Q: What does DFT-r2SCAN give for O at an interstitial site (O_i) in hexagonal molybdenum phosphide in P-6m2 (energetically preferred site, O with 3 Mo and 6 P neighbors)?
A: The d_min(O-Mo) is 2.01 angstrom, the d_min(O-P) is 2.56 angstrom and the d(O–nearest ideal Mo site) is 1.87 angstrom.

Q: What does rev-vdW-DF2 give for an ordered monolayer of the phosphonic acid C18H39O3P (R-PO(OH)2 → RPO3H* + ½ H2, R = octadecyl) on bare Pd(111) substrate (surface density 5.09 molecules per nm², 1 in each cell) (remark: this kind of calculation missed its lab check; r2SCAN+rVV10's magnetism here may be an artefact)?
A: The coating thickness t (highest atom of the surface before coating to highest atom of the monolayer, H ignored) is 22.7 angstrom.

Task: estimate the r²SCAN molecular dynamics result for one impact of a neutral 50 eV Ar atom on fluorinated monoclinic HfO2(-111), with 18.3 F per nm² (incident at 75° from the normal, on a line that passes 0.66 Å from F 1.8 Å above the top and 1.29 Å from F 1.0 Å above the top, slab at 0 K, depths below the host's highest atom, negative above it) (remark: one trajectory, not a mean).
Answer: projectile depth in the 0.8 fs snapshot -4.67 angstrom, projectile depth in the 5 fs snapshot -4.50 angstrom, projectile depth in the 9.2 fs snapshot -4.33 angstrom, projectile depth in the 13.4 fs snapshot -4.17 angstrom, projectile depth in the 17.6 fs snapshot -4.00 angstrom and projectile depth in the 21.8 fs snapshot -3.85 angstrom

Task: estimate the harmonic transition-state theory on RPBE//rev-vdW-DF2 result for the reaction Ir(MeCp)(cod)* → Ir(cod)* + (MeCp)* on Ir(111) precovered with 1.2 (MeCp) per nm² (1.61 nm² cell, cod: 1,5-cyclooctadiene) (remark: the path may rise further; any barrier to entering the layer is left out; only an estimate, as no saddle converged; may be too fast, as any rise to the separated fragments isn't counted).
Answer: decadic logarithm of the reactive sticking coefficient at 300 °C in the absence of blocking by the layer -27.8

Task: estimate the r²SCAN+rVV10 result for the etch step CH3Cl(g) → CH3 (on 3 Ni) + Cl (on 3 Ni) (CH3Cl breaking its C-Cl bond) on clean (111) surface of nickel (0.83 nm² slab cell).
Answer: net Bader charge on the reacting C atom at the saddle point -0.03 e and net Bader charge on the reacting Cl atom at the saddle point -0.43 e

Task: estimate the DFT-r2SCAN result for vacancy-mediated Pd diffusion in orthorhombic dimolybdenum carbide in Pbcn (substituting for Mo, with an Mo vacancy partner, cell setting a < c < b) (remark: not checked against measurements).
Answer: E_b(solute–vacancy), with E_b > 0 for attraction 0.45 eV

Q: What does HISS give for an O vacancy with added 2 F near the interface of Si4O5N2 on Si(001) (1.5 Å into the amorphous Si4O5N2 from interface 1) (remark: one site in one model; not checked against measurements)?
A: The E_bind(2 F) referenced to free atoms, positive for binding, q = 0 for both initial and final states is 10.21 eV, the E_bind (positive = bound) referenced to 2 F atoms in vacuum, E_F = E_V of Si is 10.21 eV, the energy to remove 2 F atoms to the free-atom limit, Fermi level at the Si midgap is 10.21 eV and the E_b relative to 2 isolated F atoms (E_b > 0 if bound), E_F at the conduction band minimum of Si is 10.21 eV.

Q: What does DFT-r2SCAN give for a Zn atom (bonded to 4 O; 2.59 Å from the defect) at interstitial H (charge -1; as a hydroxyl; nearest metals In at 2.5 Å, Zn at 2.5 Å, Zn at 2.6 Å, Zn at 2.6 Å and Zn at 2.7 Å) in a-InZnO (In:Zn = 1:3) (remark: such values missed their lab check; a learned potential made the glass; it may ionize in a larger cell; metals trap two of the electrons, and in HSE06 such forms are almost never as stable as charge +1; includes a lasting rearrangement of the glass)?
A: The ⁶⁷Zn C_Q is 18.7 MHz and the quadrupolar asymmetry is 0.29.

Task: estimate the HSE06 on r²SCAN geometries result for an O atom (bonded to 3 Ga; 2.34 Å from the defect) at an O vacancy holding one H (charge -1; as H on metal; the missing O was bonded to 2 Ga and 2 Zn; nearest metals Zn at 1.6 Å, Ga at 1.8 Å, Ga at 2.1 Å, Zn at 2.2 Å and Ga at 3.2 Å) in a-GaZnO (Ga:Zn = 5:1) (remark: such values missed their lab check; a learned potential made the glass; metals trap two of the electrons).
Answer: oxygen-17 quadrupolar coupling C_Q -5.90 MHz

Task: estimate the r²SCAN+rVV10 on rev-vdW-DF2 geometries result for an ordered monolayer of the thiol C7H8S (R-SH → RS* + ½ H2, R = benzyl) on clean NiAl(110) surface (surface density 4.33 molecules per nm², 2 in each cell) (remark: not checked against measurements).
Answer: reaction energy per molecule relative to the uncoated surface and gas-phase molecules (negative = favorable) -1.69 eV and work function Φ of the uncoated substrate 4.86 eV

Q: What does rev-vdW-DF2 give for SiH3CH3 adsorbed on (112)-oriented, Si-terminated tetragonal MoSi2 after prior adsorption of 16.9 F atoms/nm² (slab cell with a surface area of 1.24 nm²) (remark: the surface itself rearranges; the layer has a lower arrangement that the search missed; may include a further rebuilding of the surface)?
A: The q_ads (Bader) is 0.02 e, the Δφ on adsorption is 0.03 eV and the harmonic ν_max of the adsorbate is 3040 cm⁻¹.

Q: What does optB88-vdW//rev-vdW-DF2 give for the reaction Mo((CH3)3CN)2Cl2* → Mo((CH3)3CN)Cl2* + (CH3)3CN* on Mo(110) precovered with 9.1 CO per nm² (slab cell with a surface area of 1.75 nm²) (remark: the same calculation in rev-vdW-DF2 missed its lab check on clean surfaces' barriers; the barrier may be far too high, as the path may not begin at the reactant's lowest pose; the surface itself rearranges; the layer rearranges into a higher form than its reference, and a lower one may exist; any barrier to entering the layer is left out; only an estimate, as no saddle converged)?
A: The E_a,app (from the gas-phase reactant) is -0.94 eV.